Calculated properties

When Hf4B3C [Pm-3m] is calculated with PBEsol, the formation energy is -0.56 eV/atom.

When orthorhombic barium bismuth tantalum oxide Ba2BiTaO6 [Pmm2, orthorhombic] is calculated with PBEsol, the formation energy is -2.46 eV/atom.